Formula & Symmetry & Method & Average volume per atom [Å³ per atom] \\
\hline
ordered Ta$_{2}$Se$_{0.5}$S$_{0.5}$ & No. 129 & LDA & 17.0 \\
Ga$_{33}$O$_{47}$ & No. 6 & r2SCAN & 10.9 \\
BaTi$_{2}$Tc$_{3}$ & No. 129 & r2SCAN & 22.5 \\
BaHgTe$_{2}$ & No. 205 & r²SCAN+rVV10 & 39.2 \\
indium gallium zinc oxide (ZnInGaO$_{4}$) & No. 10 & r2SCAN & 12.0 \\
ZrCoH2 & Cmcm & r2SCAN & 9.7 \\
LiSbS$_{2}$ & No. 148 & r²SCAN+D4 & 21.6 \\
CuGa2AsTe2 & I-4m2 & r²SCAN+rVV10 & 25.4 \\
TlBi2GaO6 & Pcc2 & r2SCAN & 15.3 \\
Ti7Nb2C6Sb2 & C2/m & r2SCAN & 13.8 \\
Ni$_{5}$Sb$_{4}$O$_{15}$ & No. 158 & HSE06 & 10.5 \\
Cu2ScGaO4 & P-3m1 & HSE06 & 11.9 \\